Simulation summary

Bi2O2Se (I4/mmm), C substituting for Se, 1 in 5
functional: r²SCAN
calculated widest gap near the Fermi level: 0.894 eV
calculated gap between filled and empty levels: 0.894 eV